Computed values

With DFT-PBEsol, we obtain for the (010) surface of Ag2Te3S (Cc) (6.0 Å film) a surface formation energy of 0.4 J m-2. Calculations on Mg2NiTe3 (P6322) with DFT (r2SCAN) (remark: not the ground state; doubtful) yield a formation enthalpy of -0.5 eV per atom. Calculations on substitutional phosphorus on the selenium site (P<sub>Se</sub>) (next to 1 Cd and 3 Hg) in Cd<sub>2</sub>Hg<sub>2</sub>Se<sub>3</sub>Te (P3m1, #156) (1 in 12) with DFT (r2SCAN) yield a computed HOMO-LUMO energy gap ΔE<sub>HL</sub> of 0.000 eV. With MS0, we obtain for a two-dimensional structure of CaOCl an EA of 3.5 eV. With DFT (r2SCAN), we obtain for Ti<sub>4</sub>VFe<sub>5</sub> (P4/mmm, #123) (remark: doubtful) a cell volume per atom of 13 Å³ per atom. Calculations on Fe<sub>4</sub>CoNiSn<sub>6</sub> (Immm, #71) with PBEsol+DMFT yield a computed bandgap energy of 0.0 eV. With hybrid DFT (HSE06), we obtain for the (010) facet of Zr<sub>2</sub>Ti<sub>2</sub>C<sub>3</sub> (C2/m, #12) (8.1 Å film) an electron work function of 3.0 eV. With DFT-PBEsol, we obtain for neutral interstitial helium (He<sub>i</sub>) in BaAu<sub>12</sub> (C2/m, #12) (26-atom cell, Au-rich) a formation energy E<sub>f</sub> of 1.9 eV. With DFT (r2SCAN), we obtain for a neutral S vacancy in MgCdSTe (I212121) (32-atom cell) an average outward relaxation of the first-neighbor shell around the defect of 0.495 Å and a maximum atomic displacement in the host lattice of 1.789 Å. With DFT (r2SCAN), we obtain for Ag<sub>2</sub>CuAl (P4mm, #99) a density of states within about 0.4 eV of the Fermi energy of 0.243 states/eV per atom. Calculations on substitutional tungsten on the zirconium site (W<sub>Zr</sub>) in MgZr<sub>2</sub>As<sub>2</sub> (P4/mbm, #127) (1 in 12) with r²SCAN-L yield a density of states within about 0.4 eV of the Fermi energy of 0.537 states/eV per atom. Calculations on a neutral tin-on-palladium antisite (Sn<sub>Pd</sub>) in PdSnS<sub>4</sub> (C2/m, #12) (36-atom cell) with DD-PBE0 yield a computed largest energy gap near the Fermi level of 1.048 eV and a computed HOMO-LUMO energy gap ΔE<sub>HL</sub> of 1.048 eV.